DFT results

[r²SCAN] L12 Fe3Ga (Pm-3m, cubic): bulk modulus = 175 GPa
[GGA-PBEsol] hexagonal GeY2 (P-62m, hexagonal): bulk modulus = 67 GPa
[r²SCAN] orthorhombic InSr3Zn (Cmcm, orthorhombic): bulk modulus = 22 GPa
[r2SCAN+rVV10] tetragonal AgHg2InTe4 (I-42m, tetragonal): bulk modulus = 44 GPa